SrCo2SbF8 (space group P-1) / r2SCAN+U / elastic constant (C24) -11.0 GPa / elastic constant (C25) -2.8 GPa / elastic constant (C26) -6.8 GPa / elastic constant (C34) -15.2 GPa / elastic constant (C35) -5.2 GPa / elastic constant (C36) -9.1 GPa
Nb2MoTe4Se2 (space group R3m) / r2SCAN+rVV10 / elastic constant (C11) 103 GPa / elastic constant (C12) 33.7 GPa / elastic constant (C13) 12.8 GPa / elastic constant (C33) 42.6 GPa / elastic constant (C44) 13.2 GPa / elastic constant (C14) 0.9 GPa
Ca3Mg2Al9 (space group Immm) / DFT (r2SCAN) / elastic constant (C11) 104 GPa / elastic constant (C12) 50.8 GPa / elastic constant (C13) 29.9 GPa / elastic constant (C22) 82.7 GPa / elastic constant (C23) 37.5 GPa / elastic constant (C33) 85.7 GPa
orthorhombic Ti6Sn5 / DFT (r2SCAN) / elastic constant (C44) 66.7 GPa / elastic constant (C55) 64.4 GPa / elastic constant (C66) 64.4 GPa